Relaxed structures from a DFT study of interstitial Ru inside the layer in free-standing monolayer 2H-WSe2

They can include metastable forms and reference structures, such as a clean host or a free molecule. Learned potentials proposed many of the starting structures, and made any amorphous part.

A slab (RuSe72W36, charge +2), relaxed in r2SCAN+rVV10:
109
Lattice="19.7951 0 0 -9.8975 17.143 0 0 0 19" pbc="T T F"
Se -8 15.999 7.65
Se -1.662 5.008 7.776
Se 8.241 10.424 7.848
Se 11.553 10.414 7.833
Se -4.927 10.452 7.834
Se -6.51 13.218 7.793
Se -3.263 13.315 7.837
Se 9.915 13.251 7.83
Se 4.8 16.104 7.778
Se -4.88 16.16 7.845
Se 3.233 1.906 7.898
Se 6.583 1.901 7.861
Se 9.888 1.9 7.874
Se 13.204 1.894 7.897
Se -0.006 2.061 7.921
Se 4.936 4.744 7.881
Se 8.237 4.741 7.868
Se 11.544 4.739 7.877
Se 14.85 4.758 7.887
Se 1.644 4.853 7.883
Se 3.311 7.636 7.867
Se 6.594 7.587 7.86
Se 9.889 7.578 7.856
Se 13.191 7.591 7.854
Se -3.316 7.682 7.86
Se 0.021 7.704 7.868
Se -1.636 10.497 7.85
Se 1.654 10.492 7.856
Se 4.947 10.453 7.859
Se 0.007 13.334 7.859
Se 3.276 13.298 7.87
Se 6.572 13.281 7.858
Se 8.184 16.11 7.871
Se -1.64 16.183 7.854
Se 1.614 16.185 7.88
Se 16.564 1.897 7.994
Ru -9.513 16.523 9.371
W 4.927 2.823 9.537
W 8.23 2.843 9.538
W 11.538 2.838 9.548
W 3.303 5.747 9.546
W 6.592 5.695 9.538
W 9.888 5.689 9.535
W 13.195 5.708 9.539
W -3.312 5.805 9.546
W 8.245 8.534 9.525
W 11.542 8.534 9.518
W -1.651 8.621 9.533
W 1.672 8.616 9.539
W 4.963 8.562 9.534
W 14.825 8.586 9.522
W -3.291 11.425 9.515
W 0.005 11.439 9.531
W 3.298 11.406 9.534
W 6.6 11.39 9.524
W 9.909 11.363 9.502
W 13.215 11.371 9.5
W -8.132 14.148 9.466
W -4.923 14.232 9.498
W 8.237 14.198 9.508
W -1.643 14.28 9.525
W 1.638 14.274 9.54
W 4.916 14.25 9.542
W -6.596 17.035 9.483
W -3.277 17.138 9.523
W -0.026 17.138 9.541
W 18.375 0.884 9.63
W 14.825 2.873 9.57
W 1.649 2.991 9.577
W -1.617 3.375 9.595
W -0.011 5.831 9.556
W 6.256 16.9 9.573
W 3.268 17.108 9.558
Se 3.241 1.859 11.171
Se 6.579 1.886 11.205
Se 9.878 1.898 11.212
Se 13.184 1.895 11.222
Se 16.529 1.902 11.197
Se 4.942 4.739 11.201
Se 8.238 4.744 11.206
Se 11.538 4.751 11.205
Se 14.839 4.784 11.217
Se 1.658 4.877 11.236
Se 3.318 7.648 11.212
Se 6.603 7.596 11.204
Se 9.894 7.592 11.196
Se 13.186 7.613 11.199
Se -3.329 7.706 11.206
Se 0.017 7.726 11.217
Se 8.259 10.437 11.185
Se 11.555 10.434 11.178
Se -4.942 10.471 11.189
Se -1.65 10.508 11.202
Se 1.651 10.498 11.213
Se 4.957 10.458 11.203
Se -6.538 13.243 11.182
Se -3.287 13.319 11.187
Se -0.008 13.331 11.205
Se 3.276 13.289 11.207
Se 6.6 13.281 11.191
Se 9.945 13.267 11.151
Se -8.1 16.031 11.2
Se -4.918 16.149 11.158
Se 8.247 16.091 11.223
Se -1.66 16.174 11.205
Se 1.598 16.176 11.214
Se -0.056 2.191 11.304
Se 4.789 16.078 11.341
Se -1.685 5.059 11.35

A slab (RuSe72W36, charge +2, net moment 2 μB), relaxed in r2SCAN+rVV10:
109
Lattice="19.7951 0 0 -9.8975 17.143 0 0 0 19" pbc="T T F"
Se 0 2.122 7.703
Se -6.409 13.223 7.702
Se 6.411 13.225 7.703
Se 3.314 1.935 7.834
Se 6.61 1.911 7.836
Se 9.898 1.91 7.829
Se 13.186 1.911 7.836
Se 16.482 1.936 7.833
Se -1.671 4.819 7.832
Se 1.672 4.819 7.833
Se 4.961 4.772 7.828
Se 8.253 4.759 7.829
Se 11.543 4.759 7.829
Se 14.835 4.772 7.828
Se -3.291 7.623 7.823
Se 0.001 7.632 7.827
Se 3.293 7.623 7.823
Se 6.596 7.604 7.828
Se 9.898 7.605 7.836
Se 13.2 7.603 7.828
Se -4.909 10.428 7.832
Se 4.911 10.429 7.833
Se 8.229 10.448 7.834
Se 11.568 10.447 7.833
Se -1.637 10.469 7.827
Se 1.639 10.47 7.827
Se -3.238 13.323 7.832
Se 0.001 13.325 7.823
Se 3.239 13.324 7.833
Se -4.914 16.187 7.833
Se -1.634 16.195 7.828
Se 1.636 16.195 7.828
Se 4.916 16.187 7.834
Se 9.9 13.289 7.871
Se -8.209 16.213 7.871
Se 8.213 16.214 7.871
W 3.371 0.041 9.5
W 9.898 0.009 9.5
W 13.176 -0.002 9.5
W 16.426 0.042 9.5
W 0.001 0.497 9.501
W -1.649 2.916 9.5
W 1.648 2.916 9.5
W 4.959 2.876 9.5
W 8.256 2.861 9.5
W 11.54 2.861 9.5
W 14.837 2.876 9.5
W 0.001 5.744 9.5
W 3.32 5.741 9.5
W 6.607 5.709 9.5
W 9.898 5.705 9.5
W 13.189 5.709 9.5
W 16.476 5.741 9.5
W 4.936 8.541 9.5
W 14.86 8.54 9.5
W -1.647 8.573 9.5
W 1.648 8.573 9.5
W 8.237 8.553 9.5
W 11.559 8.553 9.499
W 9.899 11.346 9.5
W -6.546 11.399 9.5
W -3.274 11.414 9.5
W 0.001 11.426 9.5
W 3.275 11.414 9.5
W 6.547 11.4 9.5
W -7.815 14.036 9.5
W 7.818 14.037 9.501
W -4.898 14.255 9.5
W -1.616 14.29 9.5
W 1.617 14.29 9.5
W 4.899 14.255 9.5
Ru 9.899 15.237 9.499
W -3.278 17.141 9.5
Se 9.898 13.289 11.129
Se -8.21 16.212 11.128
Se 8.212 16.213 11.129
Se 3.314 1.935 11.166
Se 6.61 1.911 11.164
Se 9.898 1.91 11.171
Se 13.186 1.911 11.164
Se 16.481 1.936 11.167
Se -1.671 4.82 11.167
Se 1.672 4.82 11.167
Se 4.961 4.772 11.172
Se 8.253 4.759 11.171
Se 11.543 4.759 11.171
Se 14.835 4.772 11.172
Se -3.291 7.623 11.177
Se 0.001 7.633 11.172
Se 3.293 7.623 11.177
Se 6.596 7.604 11.172
Se 9.898 7.605 11.164
Se 13.2 7.603 11.171
Se -4.909 10.428 11.167
Se 4.911 10.428 11.168
Se 8.229 10.448 11.166
Se 11.568 10.447 11.166
Se -1.637 10.469 11.172
Se 1.639 10.47 11.172
Se -3.238 13.323 11.167
Se 0.001 13.325 11.177
Se 3.239 13.324 11.167
Se -4.915 16.187 11.166
Se -1.634 16.195 11.172
Se 1.636 16.195 11.172
Se 4.916 16.187 11.166
Se 0 2.122 11.298
Se -6.409 13.223 11.298
Se 6.41 13.224 11.298

A slab (RuSe72W36, charge +2), relaxed in r2SCAN+rVV10:
109
Lattice="19.7951 0 0 -9.8975 17.143 0 0 0 19" pbc="T T F"
Se 4.73 16.086 7.721
Se 6.629 1.919 7.831
Se 9.912 1.918 7.824
Se 13.205 1.9 7.836
Se 0.033 2.15 7.782
Se 4.975 4.779 7.829
Se 8.269 4.773 7.833
Se 11.561 4.765 7.835
Se 14.861 4.752 7.837
Se -1.651 4.944 7.752
Se 1.692 4.907 7.788
Se 6.618 7.625 7.824
Se 9.908 7.625 7.833
Se 13.196 7.618 7.826
Se -3.318 7.665 7.831
Se 0.009 7.689 7.829
Se 3.326 7.659 7.829
Se -4.952 10.481 7.83
Se -1.65 10.487 7.82
Se 1.634 10.481 7.819
Se 4.941 10.464 7.83
Se 8.256 10.479 7.83
Se 11.541 10.485 7.831
Se -6.53 13.306 7.81
Se -3.267 13.31 7.829
Se -0.015 13.324 7.821
Se 3.23 13.282 7.824
Se 6.498 13.271 7.811
Se -8.065 16.136 7.826
Se -4.786 16.137 7.751
Se 8.031 16.067 7.787
Se -1.618 16.191 7.827
Se 1.591 16.178 7.827
Se 16.57 1.826 7.918
Se 3.324 1.882 7.899
Se 9.888 13.391 7.872
W 9.892 0.015 9.499
Ru 1.035 0.543 9.506
W 18.501 0.635 9.503
W 14.855 2.844 9.5
W 4.996 2.882 9.499
W 8.274 2.865 9.499
W 11.557 2.855 9.5
W 1.661 3.108 9.5
W -1.617 3.204 9.501
W 6.618 5.73 9.499
W 9.914 5.722 9.499
W 13.211 5.717 9.499
W -3.299 5.764 9.499
W 0.015 5.8 9.5
W 3.334 5.762 9.499
W -1.656 8.607 9.499
W 1.663 8.606 9.499
W 4.974 8.578 9.499
W 8.254 8.578 9.499
W 11.558 8.579 9.499
W 14.827 8.588 9.499
W -6.599 11.435 9.499
W -3.289 11.417 9.499
W -0.008 11.431 9.499
W 3.271 11.399 9.499
W 6.589 11.411 9.5
W 9.896 11.439 9.5
W -8.127 14.237 9.501
W 4.851 14.244 9.5
W 8.093 14.201 9.501
W -4.895 14.283 9.499
W -1.636 14.282 9.499
W 1.611 14.269 9.499
W 6.221 16.862 9.501
W -6.307 16.973 9.499
W -3.255 17.14 9.499
W 3.235 17.112 9.5
Se 16.569 1.827 11.084
Se 3.324 1.881 11.1
Se 9.888 13.389 11.129
Se 6.629 1.919 11.167
Se 9.911 1.918 11.175
Se 13.205 1.9 11.163
Se 0.032 2.155 11.223
Se 4.975 4.779 11.17
Se 8.269 4.773 11.166
Se 11.561 4.765 11.164
Se 14.861 4.752 11.163
Se -1.652 4.946 11.247
Se 1.692 4.908 11.211
Se 6.617 7.625 11.174
Se 9.908 7.625 11.165
Se 13.196 7.619 11.172
Se -3.319 7.666 11.167
Se 0.008 7.689 11.17
Se 3.326 7.659 11.169
Se -4.952 10.48 11.167
Se -1.65 10.487 11.177
Se 1.634 10.481 11.179
Se 4.941 10.463 11.169
Se 8.256 10.479 11.169
Se 11.541 10.484 11.167
Se -6.529 13.304 11.189
Se -3.267 13.309 11.169
Se -0.015 13.323 11.177
Se 3.23 13.281 11.174
Se 6.497 13.27 11.189
Se -8.061 16.133 11.179
Se -4.786 16.137 11.247
Se 8.029 16.066 11.216
Se -1.618 16.191 11.171
Se 1.591 16.178 11.172
Se 4.729 16.085 11.279

A slab (RuSe72W36, charge +2), relaxed in r2SCAN+rVV10:
109
Lattice="19.7951 0 0 -9.8975 17.143 0 0 0 19" pbc="T T F"
Se 16.517 2.206 7.636
Se -1.62 5.148 7.59
Se 0.015 2.019 7.686
Se -8.137 16.071 7.745
Se 3.327 1.888 7.807
Se 6.612 1.9 7.838
Se 9.894 1.895 7.843
Se 13.179 1.869 7.821
Se 1.678 4.824 7.786
Se 4.964 4.762 7.84
Se 8.249 4.755 7.845
Se 11.534 4.758 7.836
Se 14.821 4.858 7.773
Se 3.321 7.644 7.847
Se 13.176 7.655 7.833
Se -3.327 7.759 7.809
Se 0.043 7.756 7.819
Se -4.952 10.518 7.847
Se -1.642 10.539 7.849
Se 4.868 16.072 7.816
Se 6.604 7.608 7.863
Se 9.89 7.609 7.857
Se 8.244 10.443 7.889
Se 1.661 10.513 7.864
Se 4.95 10.456 7.889
Se 11.543 10.462 7.866
Se -6.585 13.295 7.869
Se -3.291 13.348 7.858
Se 0.008 13.347 7.873
Se 3.291 13.291 7.903
Se 6.578 13.271 7.926
Se 9.894 13.279 7.902
Se 8.23 16.068 7.894
Se -4.919 16.179 7.853
Se -1.641 16.184 7.85
Se 1.642 16.174 7.887
Ru 18.043 1.045 9.191
W -1.663 3.44 9.283
W 1.68 2.895 9.414
W 14.801 2.929 9.4
W -3.29 5.831 9.437
W 0.007 5.821 9.444
W 6.618 0.005 9.515
W 9.881 0.005 9.526
W 4.949 2.845 9.496
W 11.553 2.843 9.499
W 8.251 2.855 9.513
W 3.301 5.727 9.493
W 6.604 5.701 9.519
W 9.896 5.702 9.514
W 13.194 5.741 9.483
W 4.956 8.548 9.541
W 8.25 8.538 9.542
W -4.971 8.621 9.505
W -1.647 8.634 9.499
W 1.677 8.615 9.521
W 11.541 8.559 9.526
W 0.004 11.449 9.539
W 13.2 11.407 9.536
W -3.3 11.452 9.527
W -8.221 14.25 9.544
W -4.941 14.278 9.528
W -1.648 14.295 9.534
W -9.613 16.875 9.517
W -6.607 17.114 9.497
W 3.322 17.106 9.544
W 3.295 11.397 9.563
W 6.594 11.372 9.574
W 9.907 11.38 9.555
W 4.918 14.219 9.601
W 8.244 14.166 9.606
W 1.646 14.27 9.558
W 6.303 16.769 9.655
Se -0.082 1.89 10.953
Se 16.514 1.911 10.961
Se 3.261 1.912 11.132
Se 13.24 1.93 11.144
Se 1.622 4.765 11.114
Se 14.874 4.795 11.105
Se 6.594 1.91 11.178
Se 9.905 1.914 11.183
Se 4.938 4.749 11.165
Se 8.252 4.749 11.186
Se 11.563 4.756 11.16
Se -1.649 4.97 11.185
Se 3.296 7.601 11.191
Se 6.601 7.582 11.206
Se 9.906 7.587 11.199
Se 13.201 7.616 11.177
Se -3.315 7.685 11.154
Se 0.015 7.678 11.161
Se 4.94 10.424 11.233
Se 8.259 10.419 11.227
Se 11.562 10.439 11.214
Se -4.941 10.487 11.201
Se -1.653 10.501 11.196
Se 1.636 10.476 11.22
Se -6.569 13.298 11.206
Se -3.297 13.345 11.203
Se -0.015 13.341 11.217
Se 3.254 13.272 11.249
Se 9.93 13.258 11.237
Se 8.295 16.059 11.227
Se -4.931 16.202 11.172
Se -1.654 16.199 11.2
Se 1.62 16.202 11.198
Se 6.586 13.241 11.267
Se -8.123 16.109 11.296
Se 4.778 16.067 11.41

A slab (RuSe72W36), relaxed in r2SCAN+rVV10:
109
Lattice="19.7951 0 0 -9.8975 17.143 0 0 0 19" pbc="T T F"
Se 16.324 2.51 7.507
Se 8.687 15.739 7.507
Se 0.026 1.919 7.703
Se 3.348 1.896 7.833
Se 1.667 4.808 7.833
Se -1.634 4.982 7.762
Se -8.049 16.093 7.762
Se 6.622 1.903 7.923
Se 13.14 1.9 7.944
Se 4.967 4.772 7.91
Se 14.759 4.914 7.917
Se 3.31 7.64 7.923
Se -3.32 7.699 7.929
Se 0.011 7.692 7.906
Se 1.65 10.494 7.943
Se 9.986 13.181 7.917
Se -6.539 13.275 7.929
Se 6.566 13.286 7.944
Se -4.88 16.163 7.906
Se -1.634 16.181 7.943
Se 4.914 16.17 7.948
Se 9.886 1.911 7.954
Se 8.251 4.769 7.96
Se 11.52 4.779 7.974
Se 6.607 7.618 7.96
Se 9.897 7.618 7.991
Se 13.173 7.656 7.982
Se 8.249 10.444 7.974
Se 11.568 10.437 7.982
Se -4.94 10.481 7.97
Se -1.645 10.505 7.95
Se 4.948 10.462 7.954
Se -3.272 13.323 7.95
Se 0.009 13.338 7.958
Se 3.296 13.323 7.974
Se 1.64 16.193 7.974
Ru 17.453 0.552 8.117
W -1.714 3.037 9.298
W -9.774 16.996 9.298
W 1.651 2.857 9.433
W 14.794 2.947 9.518
W 0.002 5.744 9.514
W -3.287 5.768 9.545
W 8.3 14.195 9.518
W -8.195 14.269 9.545
W -6.571 17.13 9.514
W 6.612 0 9.594
W 9.876 0.008 9.621
W 13.189 -0.001 9.643
W 4.942 2.85 9.553
W 8.237 2.859 9.616
W 11.524 2.863 9.626
W 3.29 5.712 9.553
W 6.589 5.709 9.612
W 9.882 5.715 9.647
W 13.162 5.758 9.64
W -4.952 8.591 9.639
W -1.645 8.595 9.599
W 1.657 8.582 9.594
W 4.946 8.56 9.616
W 8.241 8.557 9.647
W -6.583 11.416 9.639
W -3.288 11.435 9.631
W 0.005 11.435 9.623
W 3.295 11.405 9.621
W 6.592 11.405 9.626
W 9.918 11.376 9.64
W -4.926 14.277 9.599
W -1.641 14.287 9.623
W 1.643 14.281 9.634
W 4.944 14.279 9.643
W 11.543 8.569 9.667
W 6.355 17.002 9.804
Se -0.089 1.853 10.934
Se 16.508 1.983 11.107
Se 8.322 16.161 11.107
Se 3.238 1.905 11.161
Se -1.636 4.742 11.159
Se 1.619 4.708 11.161
Se 4.911 4.74 11.236
Se 14.864 4.791 11.234
Se 0.007 7.598 11.235
Se 9.932 13.334 11.233
Se -8.258 16.212 11.159
Se -4.963 16.207 11.235
Se 6.563 1.907 11.255
Se 9.877 1.908 11.292
Se 13.214 1.943 11.259
Se 8.219 4.753 11.294
Se 11.535 4.759 11.307
Se -3.279 7.617 11.266
Se 3.284 7.586 11.255
Se 6.577 7.598 11.294
Se 9.883 7.61 11.325
Se 13.204 7.632 11.327
Se -4.931 10.486 11.31
Se -1.638 10.474 11.289
Se 1.646 10.46 11.284
Se 4.941 10.457 11.292
Se 8.24 10.466 11.307
Se 11.563 10.476 11.327
Se -3.295 13.344 11.289
Se -0.001 13.332 11.298
Se 3.291 13.296 11.287
Se 6.641 13.329 11.259
Se -6.59 13.351 11.266
Se -1.665 16.195 11.284
Se 1.614 16.202 11.287
Se 4.761 16.082 11.493

A slab (RuSe72W36), relaxed in r2SCAN+rVV10:
109
Lattice="19.7951 0 0 -9.8975 17.143 0 0 0 19" pbc="T T F"
Se 4.724 16.078 7.728
Se 6.634 1.916 7.833
Se 9.913 1.912 7.827
Se 13.204 1.894 7.839
Se 0.028 2.159 7.78
Se 4.978 4.782 7.829
Se 8.27 4.774 7.835
Se 11.563 4.765 7.838
Se 14.862 4.754 7.839
Se -1.651 4.948 7.754
Se 1.696 4.894 7.799
Se 6.619 7.63 7.831
Se 9.909 7.628 7.831
Se 13.197 7.624 7.834
Se -3.318 7.669 7.834
Se 0.011 7.683 7.829
Se 3.326 7.659 7.83
Se -4.951 10.489 7.825
Se -1.652 10.484 7.825
Se 1.635 10.476 7.823
Se 4.941 10.469 7.823
Se 8.251 10.483 7.838
Se 11.549 10.488 7.837
Se -6.565 13.334 7.845
Se -3.271 13.307 7.825
Se -0.017 13.316 7.821
Se 3.23 13.273 7.821
Se 6.529 13.297 7.843
Se 9.887 13.35 7.832
Se -4.789 16.142 7.765
Se 8.04 16.089 7.79
Se -8.087 16.162 7.819
Se -1.618 16.181 7.827
Se 1.589 16.168 7.829
Se 16.559 1.829 7.919
Se 3.346 1.89 7.894
W 9.89 0.006 9.499
Ru 1.002 0.529 9.501
W 18.487 0.657 9.501
W 14.853 2.844 9.501
W 5.004 2.886 9.499
W 8.278 2.865 9.499
W 11.557 2.853 9.499
W 1.677 3.077 9.5
W -1.625 3.209 9.501
W 6.619 5.731 9.499
W 9.915 5.727 9.499
W 13.214 5.718 9.5
W -3.3 5.771 9.5
W 0.015 5.799 9.5
W 3.34 5.768 9.499
W -4.962 8.601 9.5
W -1.651 8.603 9.5
W 1.663 8.6 9.499
W 4.969 8.587 9.499
W 8.262 8.577 9.499
W 11.551 8.579 9.499
W -6.584 11.43 9.499
W -3.295 11.419 9.499
W -0.008 11.426 9.499
W 3.276 11.396 9.499
W 6.57 11.407 9.499
W 9.9 11.449 9.499
W 4.827 14.246 9.5
W 8.204 14.21 9.5
W -4.874 14.291 9.499
W -1.638 14.271 9.499
W 1.61 14.256 9.499
W 11.555 14.265 9.5
W 6.229 16.854 9.501
W -6.337 16.981 9.5
W -3.244 17.133 9.499
W 3.228 17.102 9.5
Se 16.558 1.829 11.083
Se 3.347 1.89 11.105
Se 6.634 1.916 11.164
Se 9.912 1.912 11.171
Se 13.203 1.894 11.16
Se 0.028 2.16 11.222
Se 4.979 4.782 11.169
Se 8.27 4.774 11.162
Se 11.562 4.765 11.16
Se 14.861 4.754 11.162
Se -1.651 4.949 11.247
Se 1.696 4.894 11.201
Se 6.619 7.63 11.167
Se 9.909 7.628 11.167
Se 13.197 7.625 11.165
Se -3.318 7.67 11.166
Se 0.012 7.684 11.17
Se 3.327 7.659 11.168
Se -4.951 10.489 11.174
Se -1.651 10.485 11.173
Se 1.635 10.476 11.175
Se 4.941 10.468 11.175
Se 8.251 10.483 11.161
Se 11.549 10.488 11.162
Se -6.565 13.334 11.153
Se -3.27 13.308 11.172
Se -0.017 13.316 11.176
Se 3.229 13.273 11.177
Se 6.528 13.296 11.157
Se 9.887 13.349 11.168
Se -4.788 16.142 11.233
Se 8.039 16.089 11.212
Se -8.085 16.161 11.181
Se -1.618 16.181 11.17
Se 1.588 16.167 11.169
Se 4.723 16.077 11.272

A slab (RuSe72W36, net moment 2 μB), relaxed in r2SCAN+rVV10:
109
Lattice="19.7951 0 0 -9.8975 17.143 0 0 0 19" pbc="T T F"
Se 16.313 2.521 7.52
Se 8.69 15.724 7.52
Se -0.017 1.895 7.764
Se -1.649 4.999 7.827
Se -8.042 16.072 7.827
Se 3.321 1.887 7.904
Se 1.645 4.789 7.904
Se 6.612 1.901 7.98
Se 9.884 1.913 8.006
Se 13.14 1.908 7.985
Se 4.954 4.764 7.969
Se 8.244 4.767 8.015
Se 11.518 4.785 8.026
Se 14.754 4.927 7.974
Se 3.303 7.633 7.98
Se 6.601 7.612 8.014
Se 9.895 7.617 8.046
Se -3.322 7.712 7.988
Se 0.009 7.695 7.968
Se 13.173 7.662 8.039
Se 8.253 10.439 8.026
Se 11.573 10.434 8.039
Se -4.934 10.484 8.03
Se -1.639 10.51 8.009
Se 1.655 10.498 7.999
Se 4.949 10.46 8.006
Se 9.994 13.17 7.974
Se -6.529 13.267 7.989
Se -3.265 13.325 8.009
Se 0.017 13.343 8.014
Se 3.306 13.333 8.017
Se 6.574 13.282 7.985
Se -4.878 16.16 7.968
Se -1.628 16.184 7.999
Se 1.653 16.196 8.017
Se 4.95 16.191 8.012
Ru 17.573 0.622 8.084
W -1.744 3.069 9.378
W -9.761 16.955 9.378
W 1.611 2.834 9.511
W 4.929 2.843 9.613
W 14.797 2.952 9.559
W -0.008 5.749 9.579
W 3.277 5.704 9.613
W -3.294 5.786 9.605
W 8.306 14.195 9.559
W -8.184 14.254 9.605
W -6.572 17.118 9.58
W 6.615 0 9.652
W 9.89 0.01 9.672
W 13.204 0.003 9.681
W 8.232 2.858 9.67
W 11.525 2.868 9.674
W 6.581 5.704 9.667
W 9.878 5.713 9.701
W 13.156 5.765 9.697
W -4.953 8.597 9.7
W -1.645 8.603 9.66
W 1.658 8.586 9.651
W 4.942 8.557 9.67
W 8.237 8.554 9.701
W 11.542 8.568 9.724
W -6.578 11.412 9.7
W -3.281 11.439 9.691
W 0.013 11.441 9.679
W 3.304 11.417 9.672
W 6.597 11.403 9.673
W 9.922 11.367 9.697
W -4.919 14.273 9.661
W -1.632 14.291 9.679
W 1.657 14.29 9.683
W 4.955 14.29 9.681
W 6.461 17.064 9.808
Se -0.131 1.829 10.996
Se 3.221 1.897 11.223
Se 16.491 2.003 11.165
Se 1.604 4.697 11.223
Se -1.648 4.77 11.233
Se 8.331 16.137 11.165
Se -8.239 16.187 11.233
Se 6.559 1.906 11.312
Se 9.882 1.91 11.341
Se 13.223 1.947 11.299
Se 4.902 4.734 11.293
Se 8.214 4.75 11.348
Se 14.855 4.794 11.285
Se -3.282 7.631 11.329
Se 0.008 7.608 11.296
Se 3.281 7.584 11.312
Se 6.572 7.595 11.348
Se -1.629 10.483 11.349
Se 1.658 10.469 11.338
Se 4.946 10.459 11.34
Se -6.58 13.342 11.329
Se -3.283 13.347 11.349
Se 3.31 13.314 11.336
Se 6.648 13.334 11.299
Se 9.929 13.324 11.286
Se -4.954 16.203 11.296
Se -1.651 16.201 11.338
Se 1.639 16.209 11.336
Se 11.53 4.759 11.361
Se 9.878 7.607 11.379
Se 13.201 7.635 11.386
Se -4.925 10.489 11.371
Se 8.238 10.462 11.36
Se 11.564 10.472 11.386
Se 0.014 13.341 11.35
Se 4.827 16.119 11.48

A slab (RuSe72W36), relaxed in r2SCAN+rVV10:
109
Lattice="19.7951 0 0 -9.8975 17.143 0 0 0 19" pbc="T T F"
Se 0.023 2.198 7.428
Se 7.999 16.018 7.426
Se 16.492 1.903 7.524
Se -1.667 5.034 7.471
Se 4.698 16.062 7.471
Se 13.148 1.897 7.593
Se 14.825 4.8 7.593
Se -3.329 7.71 7.643
Se 0.023 7.705 7.641
Se 3.231 13.263 7.641
Se 1.551 16.163 7.642
Se 6.58 1.884 7.736
Se 9.86 1.902 7.673
Se 4.957 4.723 7.721
Se 1.693 4.823 7.66
Se 8.239 4.754 7.698
Se 11.526 4.769 7.659
Se 3.321 7.627 7.678
Se 6.611 7.607 7.698
Se 9.896 7.624 7.698
Se 13.176 7.646 7.673
Se 4.948 10.446 7.678
Se -4.958 10.51 7.709
Se -1.666 10.51 7.68
Se 1.636 10.479 7.665
Se 8.282 10.481 7.72
Se 11.552 10.495 7.736
Se -3.32 13.34 7.745
Se -0.042 13.322 7.68
Se 6.563 13.258 7.659
Se -1.689 16.174 7.709
Se 3.301 1.8 7.813
Se -6.593 13.352 7.841
Se 9.986 13.377 7.813
Se -4.966 16.169 7.842
Se -8.269 16.198 8.029
W 18.505 0.739 8.971
W -1.596 3.25 9.144
W 6.279 16.893 9.143
W 14.838 2.857 9.2
W 11.546 2.845 9.305
W 1.665 2.925 9.327
W 9.898 5.71 9.349
W 13.202 5.714 9.304
W -3.306 5.776 9.262
W -0.011 5.798 9.282
W -1.649 8.601 9.323
W 1.663 8.594 9.335
W 14.834 8.589 9.343
W -0.003 11.425 9.348
W 3.282 11.399 9.335
W 4.866 14.246 9.281
W 8.192 14.232 9.325
W 1.62 14.263 9.323
W -0.026 17.138 9.343
W 3.237 17.11 9.262
W 4.956 2.837 9.42
W 8.247 2.856 9.371
W 3.311 5.738 9.352
W 6.603 5.71 9.37
W 4.956 8.563 9.356
W 8.25 8.563 9.37
W 11.544 8.566 9.371
W -3.291 11.423 9.386
W 6.579 11.4 9.351
W 9.915 11.426 9.419
W 13.216 11.388 9.424
W -1.645 14.274 9.386
W -3.259 17.14 9.424
W -4.898 14.251 9.486
W -8.152 14.276 9.61
W -6.546 17.059 9.61
Ru -9.412 16.856 10.003
Se 16.617 1.829 10.683
Se 13.245 1.893 10.916
Se -0.006 2.028 10.939
Se 14.876 4.718 10.916
Se 8.132 16.126 10.938
Se 9.926 1.906 11.006
Se 11.572 4.743 10.98
Se 1.628 4.824 10.982
Se 4.947 4.777 11.041
Se 8.262 4.763 11.03
Se -1.665 4.898 10.987
Se -3.306 7.629 10.976
Se 3.299 7.632 11.019
Se 6.6 7.614 11.033
Se 9.899 7.6 11.029
Se 13.206 7.586 11.006
Se 0.005 7.655 10.986
Se -1.631 10.461 11.025
Se 1.647 10.473 11.014
Se 4.933 10.464 11.018
Se 8.23 10.464 11.04
Se 0.018 13.317 11.025
Se 3.267 13.304 10.986
Se 6.53 13.315 10.98
Se 4.819 16.128 10.986
Se 1.633 16.183 10.976
Se 6.628 1.917 11.075
Se 3.272 1.967 11.1
Se -4.917 10.431 11.059
Se 11.546 10.438 11.075
Se -3.229 13.288 11.096
Se 9.826 13.319 11.098
Se -1.599 16.178 11.059
Se -6.494 13.204 11.162
Se -4.789 16.157 11.162
Se -7.818 15.938 11.574
